We ran r2SCAN on r2SCAN+rVV10 geometries on a surface Zn atom (bonded to 3 O, and to C of the adsorbate; 0.2 Å above the adsorbate-free surface's top heavy atom) beside the adsorbed product of the step ZnEt2 → ZnEt* + Et* on clean wurtzite ZnO(10-10) (surface coverage 0.75 nm⁻²) (remark: the product may have lower forms) and found that its Bader charge on Zn in the ground state is 1.07 e and its final-state Bader charge of Zn, including the core-hole charge is 1.64 e.